crystal; system; method; remark; free-surface segregation energy, ΔE_seg^FS, relative to substitutional solute in bulk Cu, for the lowest-energy site on either fracture surface (negative = segregation favored) [eV]
Ti at the Σ13 symmetric tilt grain boundary of fcc Cu with boundary plane (510) and tilt axis [001]; one solute atom per 0.98 nm²; r2SCAN; not checked against measurements; -0.24